DFT results

Formula	Space group	Case	Functional	Remark	Surface energy γ [J/m²]
CaGd₂O₄(100) slab	Pnma	-	r²SCAN	-	1.04
RuNbO₄(100) slab	I4₁md	-	r²SCAN+rVV10	-	1.33
NbV₃C₂(211) slab	Imma	-	r²SCAN	-	2.70
Ga₇Ti(BF₄)₈(2̄11) slab	P1	-	r²SCAN	perhaps lowered by a distortion	0.12
Cu7Ag	Pmmm	(014) surface	r²SCAN	-	1.45
Mg24Ni7MnO32	Pm-3m	(100) surface	r²SCAN+U	-	1.06
Sr2SnSe3F2	Pnma	(111) surface	r²SCAN	-	0.47
Ti₂IrB₂(110) slab	Pnnm	-	r²SCAN	-	2.93
Ge2SeS	Pmc21	(010) surface	r²SCAN+D4	-	0.29
YZr₃N(111) slab	Pm3̄m	-	r²SCAN	-	1.30
ScIrAl₅(103) slab	P4/mmm	-	r²SCAN	-	1.70
NiPt₈(411) slab	I4/mmm	-	r²SCAN	-	1.84
Lu8Y7FeO16(O2)8	Cm	(120) surface	r²SCAN	-	1.00
CuMnO2	C2/m	(100) surface	r²SCAN+U	-	0.43
Cu₂SBr(102) slab	I4̄2d	-	r²SCAN+rVV10	-	0.50
Cu₂CdGeTeSe₃(010) slab	Cm	-	r²SCAN	-	0.43
Ti₄C₃(311̄) slab	C2/m	-	r²SCAN	-	1.98
Cu₃GaS₄(102) slab	I4̄2m	-	r²SCAN	-	0.57
Cu3Au4In	I4/mmm	(116) surface	r²SCAN	-	0.99
CuCrO4	Cmcm	(010) surface	r²SCAN	-	0.28
AgGeSiP3	Cm	(001) surface	r²SCAN	-	0.67
Zr₃TaN₂(310) slab	Cmcm	-	r²SCAN	-	2.19
Sc2InN	P63/mmc	(10-10) surface	r²SCAN+rVV10	-	1.41
MgHgCd2Te4	I-42m	(110) surface	r²SCAN	-	0.26
CoGa₃(NO₂)₄(NO₃)₁₆(201̄) slab	C2	NM calculation	r²SCAN+rVV10	perhaps lowered by a distortion	0.28
MnCo₄Ga₅(101) slab	P4/mmm	-	r²SCAN	-	1.93
Mn₂Fe₃(221̄) slab	C2/c	-	r²SCAN	perhaps lowered by a distortion	1.84
MgGa₂SnN₄(111) slab	I4̄2m	-	r²SCAN+rVV10	may be polar	2.45
Nb₃Ni₃Ga₂(011) slab	Cmcm	NM calculation	r²SCAN	-	2.25
Ba₇SrW₈O₃₂(102) slab	I4̄	-	r²SCAN	-	0.54
ZrPtGe₂(113) slab	P4/nmm	-	r²SCAN	-	1.39
Al₂Te₂Se(110) slab	Imm2	-	r²SCAN+rVV10	-	0.50